Calculated properties

compound	symmetry	system	theory	remark	result	lab value
kalsilite (KAlSiO4)	No. 173	-	r2SCAN	-	magnetic moment per atom 0.00 μ_B/atom	-
Sm3Sc3Pd2Sn	P-62m	-	a learned potential, on a structure that the potential relaxed and DFT didn't	-	MLIP-relaxed volume (no DFT relaxation) 24.31 Å³/atom; MLIP formation energy (MLIP-relaxed structure, no DFT relaxation) -0.555 eV per atom; energy relative to competing phases from a machine-learning potential, on a geometry optimized with the potential but not with DFT 139 meV/atom	-
Ir Σ5(310) GB + B + H	-	-	PBE	-	excess energy per unit grain boundary area -0.076 J/m²; segregation energy of the least strongly bound solute atom -0.741 eV; grain boundary expansion 0.632 Å	-
B1 Li1 O24 Si11	No. 1	-	DD-r²SCANH	-	energy by which the lowest direct gap exceeds the band gap with the DD-r2SCANH functional 0.00 eV	-
PaTe	Pm-3m	-	r²SCAN+rVV10	-	volume per atom 26.6 Å³/atom	-
CsYZnSe3	Cmcm	-	r2SCAN	-	ρ_calc 4.75 g/cc; energy above the lowest-energy combination of other phases -32 meV/atom; cohesive energy E_c 3.98 eV per atom	density = 4.864 g/cm³ (orthorhombic, single crystal, 153 K, X-ray density)
ordered Mg0.5Hg0.5O	No. 166	-	r2SCAN	-	ε_∞ (r2SCAN) 4.90	-
GaSe, doped with 10^17.5 cm⁻³ Zn, grown at 900 °C with anion share 1	-	-	VASP (PBEsol)	-	log10 of the hole concentration in cm⁻³ 17.15; μ − μ_sat -0.290 eV	-
Al2O3: α-Al2O3 with 1 C and 2 Ga added, and 1 Al and 1 O removed, in charge state −1, structure 8789d1	-	-	r2SCAN	-	total energy change from the initial state -2.22 eV	-
Br1 In1 Te1	No. 14	-	TASK	-	calculated smallest vertical gap minus fundamental gap at the TASK level 0.00 eV	-
O3 Pa1 Rb1	No. 221	-	r2SCAN	-	ρ_calc 7.19 g/cc; energy above the lowest-energy combination of other phases -162 meV/atom; cohesive energy E_c 6.46 eV per atom	-
thortveitite-type Y2Si2O7	-	-	r2SCAN	-	ρ_calc 4.01 g/cc; energy above the lowest-energy combination of other phases -23 meV/atom; cohesive energy E_c 6.91 eV per atom	density = 4.02 g/cm³ (β, theoretical (X-ray) density)
MgBrCl	P-3m1	(0001) surface	r²SCAN+rVV10	-	surface formation energy 0.07 J/m²	-
As1 C1 Pd9 Tc1	No. 47	-	r2SCAN	-	magnetic moment per atom 0.00 μ_B/atom	-
Ga3InAs4 with +1.8% applied strain	-	-	PBEsol	-	energy relative to the phase-separated binaries 17.3 meV/atom	-
Ca1 Na1 P1 (331) surface	No. 216	-	r²SCAN+rVV10	may be polar	surface formation energy 0.73 J/m²	-